First-principles data

With rev-vdW-DF2, we obtain for the band of the bend of SiH bonded to three Si (4 modes per cell) at the reacting site after the step O-H* + MoO2Cl2 → O-MoO2Cl* + HCl on Si(100)-(2×1) with 0.5 ML OH and 0.5 ML H (one of each on every dimer, OH all on one side of the row) (slab model with a cell area of 1.2 nm²) (remark: not checked against measurements; the product may have lower forms) an IR intensity per cell with the field normal to the surface of 0.4 km/mol.
With PBEsol, we obtain for the band of the Si-O stretch of O bonded to Hf and Si (mixed with the Hf-O stretch of O bonded to Hf and Si; one mode per cell) at the reacting site before the step O-HfCl3* + H2S → O-HfCl2(SH)* + HCl (earlier: HfCl4 binds at O-H and loses Cl as HCl) on hydroxylated α-cristobalite SiO2(101) (single silanols, 4.9 OH/nm²) (slab model with a cell area of 1.6 nm²) (remark: not checked against measurements; rough, from few k-points) an in-plane IR intensity per cell (x + y) of 240 km/mol.